Simulation summary

## amorphous phase of In-Ga-Zn-O with 1:4:1 cation stoichiometry, O atom (bonded to 1 In, 1 Ga and 1 Zn; 3.58 Å from the defect) (the higher in coupling of 2 such) at an O vacancy (charge +2; the missing O was bonded to 2 Ga and 1 Zn; nearest metals Zn at 2.0 Å, Ga at 2.3 Å, Ga at 2.6 Å, In at 3.0 Å and Ga at 3.7 Å)
LAK on r2SCAN geometries results
remark: such values missed their lab check; a learned potential made the glass; includes a lasting rearrangement of the glass
quadrupole coupling C_Q of ¹⁷O: 5.54 MHz

## amorphous ternary oxide containing gallium and zinc in a mole ratio of 5 to 1, O atom (bonded to 3 Ga; 2.67 Å from the defect) at an O vacancy holding one H (charge -1; as H on metal; the missing O was bonded to 2 Ga and 1 Zn; nearest metals Ga at 1.4 Å, Ga at 1.8 Å, Zn at 2.8 Å, Ga at 3.2 Å and Ga at 3.3 Å)
LAK on r2SCAN geometries results
remark: such values missed their lab check; a learned potential made the glass; metals trap two of the electrons
quadrupole coupling C_Q of ¹⁷O: 5.38 MHz

## amorphous In-Ga oxide (In:Ga = 1:2), O atom (bonded to 3 Ga at 1.81 to 2.04 Å), defect-free, quenched sample 5
r2SCAN with semicore states results
remark: such values missed their lab check; a learned potential made the glass
quadrupole coupling C_Q of ¹⁷O: 5.62 MHz

## amorphous InGaZnO$_{4}$ generated with a cooling rate of 3 K/ps, O atom (bonded to 1 In, 1 Ga and 1 Zn at 1.82 to 2.20 Å), melt-quench model no. 6, without defects
LAK on r2SCAN geometries results
remark: such values missed their lab check; a learned potential made the glass
quadrupole coupling C_Q of ¹⁷O: -2.54 MHz

## amorphous phase of In-Ga-Zn-O with 1:3:6 cation stoichiometry, O atom (bonded to 1 In and 2 Zn; 3.41 Å from the defect) at interstitial H (charge -1; as a hydroxyl; nearest metals Zn at 2.6 Å, Zn at 2.6 Å, Zn at 2.6 Å, Ga at 2.7 Å and Zn at 2.7 Å)
HSE06 on r2SCAN geometries results
remark: such values missed their lab check; a learned potential made the glass; metals trap two of the electrons, and in HSE06 such forms are almost never as stable as charge +1; includes a lasting rearrangement of the glass
quadrupole coupling C_Q of ¹⁷O: -1.98 MHz

## amorphous Ga-Zn oxide (Ga:Zn = 1:5), O atom (bonded to 4 Zn at 1.91 to 2.05 Å) (the lower in coupling of 2 such), defect-free, quenched sample 6
r2SCAN with semicore states results
remark: such values missed their lab check; a learned potential made the glass
quadrupole coupling C_Q of ¹⁷O: 1.76 MHz

## amorphous phase of In-Ga-Zn-O with 3:1:1 cation stoichiometry, O atom (bonded to 3 In and 1 Ga; 2.60 Å from the defect) at an O vacancy with one H 2.8 Å away (charge -1; as H on metal; the missing O was bonded to 3 In and 1 Ga; the metals nearest to the vacant site are Ga at 1.4 Å, In at 2.0 Å, In at 2.5 Å, In at 3.6 Å and Ga at 3.9 Å)
r²SCAN results
remark: such values missed their lab check; a learned potential made the glass; metals trap two of the electrons, and in HSE06 such forms are almost never as stable as charge +1
quadrupole coupling C_Q of ¹⁷O: -2.78 MHz
field-gradient asymmetry η: 0.45

## amorphous ternary oxide containing indium and gallium in a mole ratio of 1 to 5, O atom (bonded to 3 Ga; 2.38 Å from the defect) at an O vacancy with one H 4.1 Å away (charge +1; as H on metal; the missing O was bonded to 3 Ga; the metals nearest to the vacant site are Ga at 2.2 Å, Ga at 2.6 Å, Ga at 2.9 Å, Ga at 3.1 Å and Ga at 3.1 Å)
LAK on r2SCAN geometries results
remark: such values missed their lab check; a learned potential made the glass
quadrupole coupling C_Q of ¹⁷O: 5.14 MHz

## amorphous ternary oxide containing gallium and zinc in a mole ratio of 1 to 2, O atom (bonded to 4 Zn at 1.92 to 2.10 Å), melt-quench model no. 5, without defects
LAK on r2SCAN geometries results
remark: such values missed their lab check; a learned potential made the glass
quadrupole coupling C_Q of ¹⁷O: 2.52 MHz

## amorphous ternary oxide containing gallium and zinc in a mole ratio of 2 to 1, O atom (bonded to 3 Ga; 3.52 Å from the defect) at an O vacancy holding one H (charge +1; as H on metal; the missing O was bonded to 3 Ga; nearest metals Ga at 1.7 Å, Ga at 2.1 Å, Ga at 3.0 Å, Ga at 3.0 Å and Zn at 3.1 Å)
r²SCAN results
remark: such values missed their lab check; a learned potential made the glass
quadrupole coupling C_Q of ¹⁷O: 5.32 MHz
field-gradient asymmetry η: 0.11

## amorphous phase of In-Ga-Zn-O with 2:1:3 cation stoichiometry, O atom (bonded to 2 In and 1 Ga; 2.89 Å from the defect) at interstitial H (charge -1; as H on metal; nearest metals Zn at 1.6 Å, In at 1.9 Å, Zn at 2.4 Å, Zn at 2.5 Å and Ga at 2.9 Å)
HSE06 on r2SCAN geometries results
remark: such values missed their lab check; a learned potential made the glass; usually not the lowest form at this charge
quadrupole coupling C_Q of ¹⁷O: 6.09 MHz

## amorphous ternary oxide containing indium and gallium in a mole ratio of 2 to 1, O atom (bonded to 5 In at 2.16 to 2.60 Å), melt-quench model no. 3, without defects
LAK on r2SCAN geometries results
remark: such values missed their lab check; a learned potential made the glass
quadrupole coupling C_Q of ¹⁷O: 1.83 MHz

## amorphous phase of In-Ga-Zn-O with 1:2:1 cation stoichiometry, O atom (bonded to 2 Ga and 1 Zn; 3.25 Å from the defect) at an O vacancy holding one H (charge +1; as H on metal; the missing O was bonded to 2 Ga and 1 Zn; nearest metals Ga at 1.6 Å, Zn at 2.6 Å, Ga at 2.7 Å, Ga at 2.9 Å and Ga at 3.1 Å)
r²SCAN results
remark: such values missed their lab check; a learned potential made the glass
quadrupole coupling C_Q of ¹⁷O: 5.52 MHz
field-gradient asymmetry η: 0.64

## amorphous In-Ga-Zn oxide (In:Ga:Zn = 4:1:1), O atom (bonded to 3 In and 1 Ga at 1.92 to 2.34 Å), defect-free, quenched sample 6
r2SCAN with semicore states results
remark: such values missed their lab check; a learned potential made the glass; the sign means little, as η is near 1
quadrupole coupling C_Q of ¹⁷O: 1.81 MHz

## amorphous ternary oxide containing indium and zinc in a mole ratio of 1 to 1, O atom (bonded to 2 In and 2 Zn; 3.13 Å from the defect) at interstitial H (charge -1; as H on metal; nearest metals Zn at 1.7 Å, In at 1.9 Å, Zn at 2.9 Å, Zn at 3.3 Å and Zn at 3.4 Å)
HSE06 on r2SCAN geometries results
remark: such values missed their lab check; a learned potential made the glass; usually not the lowest form at this charge; includes a lasting rearrangement of the glass
quadrupole coupling C_Q of ¹⁷O: -2.62 MHz

## amorphous In-Zn oxide (In:Zn = 2:1), O atom (bonded to 3 In and 1 Zn; 3.81 Å from the defect) at interstitial H (charge -1; as H on metal; nearest metals Zn at 1.8 Å, In at 1.9 Å, Zn at 2.3 Å, Zn at 2.9 Å and In at 3.5 Å)
LAK on r2SCAN geometries results
remark: such values missed their lab check; a learned potential made the glass; usually not the lowest form at this charge; the sign means little, as η is near 1
quadrupole coupling C_Q of ¹⁷O: 2.80 MHz